Calculated properties

Compound	Space group	Method	Average linear thermal expansion coefficient at 300 K from r2SCAN+U in the full quasi-harmonic approximation [ppm/°C]	Fraction of the positive contribution to thermal expansion canceled by modes with negative Grüneisen parameters at 300 K (r2SCAN+U) [%]
Y2Mo2O7	I4_1/a	r2SCAN+U	10.4	0.00
Cu2O(SeO3)	P2_13	r2SCAN+U	8.6	3
NiO2	Fd-3m	r2SCAN+U	4.8	0.00